Simulation summary

With LAK on r2SCAN geometries, we obtain for an O atom (bonded to 2 In and 2 Zn; 2.77 Å from the defect) at interstitial H (charge -1; as H on metal; nearest metals In at 1.8 Å, Zn at 2.3 Å, In at 2.8 Å, Zn at 3.0 Å and Zn at 3.1 Å) in amorphous InGaZnO_x (In/Ga/Zn molar ratio 4/2/3) (remark: such values missed their lab check; a learned potential made the glass; usually not the lowest form at this charge; the sign means little, as η is near 1) a quadrupole coupling C_Q of ¹⁷O of 1.63 MHz.
Calculations on the aqueous cleavage of the Zn-O bond of Zn(OH)(H2O)2-OSn(OH)3 (a cluster model of an oxide of In, Ga, Zn or Sn, such as IGZO or ITO) by H2O2 (keeping its O-O bond) (3 further explicit waters, etchant at 1 mol/L, an alternative to the lowest path found, a path on which the metal first binds the new group) with ωB97M-V/C-PCM//B3LYP-D4 (remark: this method missed its lab check; rough, as a constrained structure stands in for a saddle; the metal has fewer neighbors than in many solids, so may react far more easily than its film; the metal may hold too few waters; ωB97M-V's barriers on metals are below measured ones; forms with a further bridge, which can be much lower, were left out) yield a Gibbs energy barrier at 25 °C (largest rise from the reactants or any minimum reached first) of 39.7 kJ/mol.
Calculations on interstitial hydrogen in low-density amorphous InGaZnO4 (5.53 g/cm³) (168-atom sample no. 6) with DD-PBE0 + transition-state theory with r2SCAN prefactors (remark: a learned potential made the glass; the activation energy is too high, to judge by measurements) yield a log10 of the defect's diffusivity in cm²/s (at 100 °C, Fermi level at the conduction band minimum, with trapping at charge -1) of -21.6, a log10 of the defect's diffusivity in cm²/s (at 200 °C, Fermi level at the conduction band minimum, with trapping at charge -1) of -17.3, a log10 of the defect's diffusivity in cm²/s (at 300 °C, Fermi level at the conduction band minimum, with trapping at charge -1) of -14.6 and a log10 of the defect's diffusivity in cm²/s (at 400 °C, Fermi level at the conduction band minimum, with trapping at charge -1) of -12.7.
Calculations on the SiF-Si + OH⁻ reaction in water (Si-Si dimer bond cleavage, H-capped nine-atom Si(100) cage model of silicon) (3 further explicit waters, etchant at 1 mol/L, associative path) with LC-ωPBE-D3(BJ)/SMD//B3LYP-D4 (remark: this method missed its lab check) yield a Gibbs energy of the reactant complex relative to the separated reactants (25 °C) of 35.0 kJ/mol, a Gibbs energy of the first transition state relative to the separated reactants (Si-O forms and H transfer, 25 °C) of 42.5 kJ/mol, a Gibbs energy of the first intermediate relative to the separated reactants (adduct, 25 °C) of -20.2 kJ/mol, a Gibbs energy of the second transition state relative to the separated reactants (Si-Si breaks, 25 °C) of -0.1 kJ/mol, a Gibbs energy of the second intermediate relative to the separated reactants (with the bond broken and a new group on the center, 25 °C) of -7.0 kJ/mol and a Gibbs energy of the third transition state relative to the separated reactants (H transfer, 25 °C) of -4.3 kJ/mol.
Calculations on gaseous CuMe⁻ (doublet, anion of: methylcopper) with ωB97X-D3(BJ) yield a Cu-C distance of 1.968 Å.
Calculations on PtPb (No. 194) with RPBE + Boltzmann transport (remark: the same calculation in r2SCAN missed its lab check) yield a phonon-limited resistivity at 673 K (along a) of 39.3 μΩ cm, a phonon-limited resistivity at 673 K (along c) of 75.5 μΩ cm and a phonon-limited resistivity at 673 K (averaged over directions) of 46.8 μΩ cm.
With r2SCAN+rVV10 on rescaled rev-vdW-DF2 geometries, we obtain for substitutional F at the Ni site 2.1 Å below the Al/Ni-terminated NiAl(110) surface (remark: the same calculation in rev-vdW-DF2 missed its lab check on pure metals) a substitution energy (F taken from gaseous HF minus ½ H2, Ni returned to ferromagnetic solid Ni) of 1.79 eV and a segregation energy (from the like site 4.2 Å deep, negative if this site is favored) of -0.05 eV.
With r2SCAN+rVV10, we obtain for the reaction HF(g) → HF(surface, split or whole) on initially clean monoclinic ZrO2(-111) with 1.5 HF per nm² adsorbed (1.33 nm² cell) (remark: not checked against measurements) a mean reaction energy (from zero up to this coverage) of -2.14 eV and a mean reaction energy (from 0.8 per nm² up to this coverage) of -2.10 eV.
With PBE0-D3(BJ)//ωB97X-D3(BJ), we obtain for the gas-phase dissociative ionization e⁻ + SeBr3 → SeBr2⁺ + Br + 2 e⁻ (remark: not checked against measurements) a thermochemical threshold energy at 0 K of 9.75 eV.
Calculations on SiCl3N(CH3)2 on the Si-terminated IrSi(011) surface (axes b < a < c) with detailed balance with unit sticking on rev-vdW-DF2 (remark: this method missed its lab check on binding energies) yield a log10 of the desorption rate constant in s⁻¹ (200 °C) of 8.1, a log10 of the desorption rate constant in s⁻¹ (300 °C) of 9.9 and a log10 of the desorption rate constant in s⁻¹ (400 °C) of 11.1.
Calculations on CdH2 → CdH + H (gas phase) with B2GP-PLYP-D3(BJ)//ωB97X-D3(BJ) (remark: not checked against measurements) yield a bond dissociation energy at 0 K of 2.93 eV.
Calculations on one Ne atom in non-crystalline HfO2 with transition-state theory on PBE0-D3(BJ) on r2SCAN+rVV10 geometries (remark: not checked against measurements; a learned potential made the glass; uncertain by an order of magnitude or more; a real film may be far more permeable; in some cells the gas only turns or shifts at the saddle, or a lower path may be missing) yield a log10 of the permeability in mol/(m s Pa) (dilute gas, 25 °C, median over 5 cells) of -65.9, a log10 of the permeability in mol/(m s Pa) (dilute gas, 200 °C, median over 5 cells) of -46.6 and a log10 of the permeability in mol/(m s Pa) (dilute gas, 400 °C, median over 5 cells) of -36.9.
Calculations on Lu3Pd4 (No. 148) (r2SCAN structure) with r2SCAN + Boltzmann transport with a constant mean free path (remark: not checked against measurements) yield a transverse orbital magnetoresistance Δρ/ρ (averaged over three axes, with field times mean free path at 100 T nm) of 2.6 %, a transverse orbital magnetoresistance Δρ/ρ (averaged over three axes, with field times mean free path at 1000 T nm) of 56 %, a longitudinal orbital magnetoresistance Δρ/ρ (averaged over three axes, with field times mean free path at 100 T nm) of 1.3 % and a longitudinal orbital magnetoresistance Δρ/ρ (averaged over three axes, with field times mean free path at 1000 T nm) of 26 %.
With ωB97M-V/SMD//B3LYP-D4, we obtain for the intermediate (INT) along the aqueous-phase pathway for Si–O bond breaking by F⁻ in the Si(OH)3-OSi(OH)3 cluster model of SiO2 (no further explicit waters, etchant at 1 mol/L, associative path; at this point: adduct) a Si-O Wiberg bond order (bond to the leaving group) of 0.53, an intrinsic atomic orbital charge on the central Si of 1.91 e, an intrinsic atomic orbital charge on the leaving O of -1.06 e and a Si-F Wiberg bond order (new bond) of 0.47.
With HSE06 (relaxed in HSE06), we obtain for H interstitial in amorphous In-Ga-O (In:Ga = 3:1) (remark: a learned potential made the glass; not checked against measurements) a standard deviation over sites of the lowest single-hop barrier (charge +1, the proton moves to another O) of 0.22 eV.
With r2SCAN-D4//ωB97X-D3(BJ), we obtain for bond scission in a free HfF2(NH3) molecule to form HfF2 and NH3 (remark: not checked against measurements; the spin-orbit correction may lower a closed shell slightly too much) a bond dissociation energy at 0 K of 0.98 eV.